Computed values

Calculations on the gas-phase protolysis Sn(OH)Cl + H2O → Sn(OH)2 + HCl with collision-limit rate theory on ωB97M-V//ωB97X-D3(BJ) (remark: this method missed its lab check on rates; no saddle was found, and the real rate may be far lower) yield a log10 of an upper limit on the reaction probability per collision at 100 °C in the high-pressure limit of -9.5, a log10 of an upper limit on the reaction probability per collision at 200 °C in the high-pressure limit of -7.6, a log10 of an upper limit on the reaction probability per collision at 300 °C in the high-pressure limit of -6.3 and a log10 of an upper limit on the reaction probability per collision at 400 °C in the high-pressure limit of -5.4.